| formula | space group | system | functional | remark | result |
|---|---|---|---|---|---|
| trigonal SnW3S5Se3 | P3m1 | -1.5% uniaxial strain along [11-20] | GFN1-xTB (tight binding) | doubtful: it relaxed to a cell whose proportions differ from the given one's by over 8% | volume per atom 17.7 Å³/atom |
| hexagonal ordered Na0.5Li0.5BaBi | P-62m | - | DFT-PBE | - | formation energy from the elements -0.79 eV/atom |
| trigonal CdPbI4 | P3m1 | - | PBE0@PBE | - | theoretical lowest direct bandgap 3.600 eV |
| tetragonal ordered PbHf0.5Ti0.5O3 | P4mm | - | MACE-MPA-0 (machine-learned potential) | - | volume per atom 14.0 Å³/atom |
| cubic ordered SrW0.5Mo0.5O3 | Fm-3m | - | DFT (r2SCAN) | - | net spin moment 0.20 μB/atom |
| cubic Fe2Th | Fd-3m | no spin | DFT-PBEsol | - | cell length a 7.153 Å; crystallographic density D_x 12.48 g cm⁻³; average distance from each atom to its closest neighbor 2.674 Å |
| monoclinic SnTl2Te3 | C2/m | - | HSE06@PBE | doubtful: the step to a band edge, which was taken from another method's bands, may not hold here | theoretical bandgap 0.48 eV |
| orthorhombic TiTa2Si6 | C222 | -1% uniaxial strain along [010] | DFT-PBEsol | - | volume per atom 14.0 Å³/atom |
| cubic TiFeLa2S6 | Fm-3m | - | MACE-MPA-0 (machine-learned potential) | - | volume per atom 20.4 Å³/atom |
| L12 Ni3Si | - | on the lattice of Ni3Ge | DFT (r2SCAN) | - | wavenumber of the lowest-lying optical phonon at the Brillouin zone centre (negative if imaginary) 186.1 cm-1 |
| rhombohedral Ga3Al2Sb3Bi2 | R3m | - | PET-OMat-S (machine-learned potential) | - | formation energy from the elements -0.04 eV/atom |
| δ-WN | - | +1.6% biaxial strain in the (0001) plane, other dimensions held | DFT-PBEsol | without LO-TO splitting | highest-frequency Γ mode without LO–TO splitting 454 cm-1 |
| Zr3Se4Te2 | - | atomically thin sheet | rev-vdW-DF2 | - | average distance from each atom to its closest neighbor 2.740 Å; distance between the outermost atomic planes 16.16 Å; cell length a 3.823 Å; mean bond length between the Zr site and its 6 nearest neighbours 2.766 Å |
| orthorhombic ordered W1.5Mo0.5Ru | Amm2 | - | DFT-PBEsol | - | volume per atom 15.0 Å³/atom |
| cubic RuCaO3 | - | at 2.5 GPa | BLYP | - | electronic DOS in a window of about ±0.2 eV centered on the Fermi energy 0.473 states/eV per atom; DOS spin polarization near E_F -3.90 %; max. atomic spin moment m_s 1.227 μ_B |
| hexagonal AlCdCa | P-62m | - | AM05 | - | electronic DOS in a window of about ±0.2 eV centered on the Fermi energy 0.574 states/eV per atom |